DFT results

formula & symmetry & case & method & remark & magnetic moment [μB per atom] \\
\hline
MnFePt & Imm2 & on the lattice of MnFeNi & optB88-vdW & doubtful: the run may have ended in a false, metastable or unconverged electronic or spin state & 0.00 \\